Simulation summary

crystal  case  theory  remark  core-level C 1s binding-energy shift (relative to C bonded to 2 H, O and C in gaseous Si(OEt)4) [eV]  initial-state part of the C 1s shift (relative to C bonded to 2 H, O and C in gaseous Si(OEt)4) [eV]  final-state (screening) part of the C 1s shift (relative to C bonded to 2 H, O and C in gaseous Si(OEt)4) [eV]
amorphous SiO2 with 4.1 OH per nm²  C atom (in C4H11O3Si; bonded to 2 H, O and C; one of 2 alike) of the adsorbed product of the step O-Si(OEt)3* + H2O → O-Si(OH)(OEt)2* + EtOH (earlier: Si(OEt)4 binds at O-H and loses OEt as EtOH), coverage 0.69 per nm²  r2SCAN ΔSCF on r2SCAN+rVV10 geometries  not checked against measurements; one small patch, and a learned potential made the glass; the surface is metastable, as it has a lower form; the product may have lower forms  0.14  0.55  -0.41